First-principles data

Q: What does DFT (r2SCAN) give for tin incorporated on the arsenic sublattice (next to 1 Al and 3 In) in ordered In0.5Al0.5As0.5Sb0.5 (P3m1) (1 out of 8)?
A: The calculated energy gap between occupied and unoccupied states is 0.000 eV.